HSE06 ΔSCF predicts that a Zr atom (bonded to 6 O at 1.98 to 2.30 Å; 2.4 Å from the defect's centre; 3.2 Å into the amorphous Hf0.5Zr0.5O2 from the SiO2/Hf0.5Zr0.5O2 interface nearest the channel's lower face) at an O vacancy (charge +2; 0.9 Å into the amorphous Hf0.5Zr0.5O2 from the SiO2/Hf0.5Zr0.5O2 interface nearest the channel's lower face) in a stack of Hf0.5Zr0.5O2 on Si(001) with an interfacial SiO2 layer (remark: atoms' shifts narrowly missed their lab check; one small model of the interface; includes a wider rearrangement of the stack; atoms move off their sites; a final state kept from drawing electrons into an empty level) has a ΔE_B(Zr 3d) referenced to the average line position inside the a-Hf0.5Zr0.5O2 layer without the defect of 0.28 eV.
PBEsol ΔSCF on r2SCAN geometries gives a Zr atom (bonded to 6 O at 2.03 to 2.24 Å; 3.5 Å from the defect's centre; 3.2 Å into the orthorhombic Hf0.5Zr0.5O2 from the electrode's outer plane that the polarization points towards) at N on O's site (in the electrode's outer plane that the polarization points towards) in a stack of orthorhombic Hf0.5Zr0.5O2 between W(001) electrodes with 6.0 more O per nm² (remark: atoms' shifts narrowly missed their lab check; one small model of the interface; the stack has a lower, rebuilt form; includes a wider rearrangement of the stack; atoms move off their sites; without the defect, a final state screened by an electron from the metal, up to 1 eV under the poorly screened one; a final state screened by an electron from the metal, up to 1 eV under the poorly screened one) a Zr 3d core-level shift relative to the same atom in the defect-free structure of 0.07 eV, a contribution of initial-state effects to the zirconium 3d XPS shift compared with the same atom without the defect of 0.26 eV and a final-state component of the Zr 3d CLS vs. the same atom in the defect-free cell of -0.19 eV.
HSE06 ΔSCF predicts that a Zr atom (bonded to 1 H at 2.00 Å and 6 O at 2.05 to 2.21 Å; bonded to the added H; 1.6 Å into the orthorhombic Hf0.5Zr0.5O2 from the interface) at an O vacancy with added H (charge +1; 0.8 Å into the orthorhombic Hf0.5Zr0.5O2 from the interface) in a stack of o-Hf0.5Zr0.5O2(100) on a-SiO2 (remark: atoms' shifts narrowly missed their lab check; one small model of the interface; the alloy is an ordered stand-in) has a Zr 3d core-level shift relative to the same atom in the defect-free structure of 0.57 eV.
PBEsol ΔSCF on HSE06 geometries gives a Zr atom (bonded to 7 O at 2.01 to 2.60 Å; 3.0 Å from the defect's centre; 0.8 Å into the amorphous ZrO2 from the interface) at an O vacancy (charge 0; 2.8 Å into the amorphous ZrO2 from the interface) in a stack of amorphous ZrO2/amorphous SiO2 heterostructure (remark: atoms' shifts narrowly missed their lab check; one small model of the interface; includes a wider rearrangement of the stack; atoms move off their sites) a Zr 3d core-level shift relative to the same atom in the defect-free structure of -1.48 eV, a contribution of initial-state effects to the zirconium 3d XPS shift compared with the same atom without the defect of -0.51 eV and a final-state component of the Zr 3d CLS vs. the same atom in the defect-free cell of -0.97 eV.